compound & space group & functional & remark & net magnetization [μB/atom] \\
\hline
B2 CoTi & Pm-3m & DFT-PBEsol & doubtful: the run may have ended in a false, metastable or unconverged electronic or spin state & 0.0 \\